rev-vdW-DF2 gives Ir_2/CH$_3$–Si(111) (one CH$_3$ on each top-layer Si atom) (putative global minimum, unreacted with the surface) (remark: the same calculation in r2SCAN+rVV10 missed its lab check; rests on an intact structure that is metastable against reacting with the surface) an energy per atom relative to the bulk metal of 4.93 eV and a binding energy per atom against free atoms (positive if bound) of 2.78 eV.